First-principles data

Task: estimate the DFT-PBE result for L12 NiFe3.
Answer: D(E) averaged from about 0.2 eV below to about 0.2 eV above E_F 1.216 states/eV per atom, Fermi velocity averaged over the Fermi surface 2.811 10⁵ m/s, spin polarization near the Fermi level -58.61 % and largest local magnetic moment (spin contribution) 2.577 Bohr magnetons

Task: estimate the MACE-MPA-0 (machine-learned potential) result for ZrNbGe2Si8 in #38.
Answer: formation enthalpy 0.02 eV/atom

Task: estimate the DFT-PBEsol result for caesium silver indium chloride double perovskite in #225 (+2% uniaxial deformation along [111], cell otherwise fixed).
Answer: average electron effective mass 0.26 m₀

Task: estimate the rev-vdW-DF2 result for AsSI (arsenic sulfoiodide) in #62 (+1% biaxial strain parallel to (001)).
Answer: E(ε) − E(0) 0.752 meV/atom and mean in-plane stress σ_∥ (positive = tensile) 0.478 GPa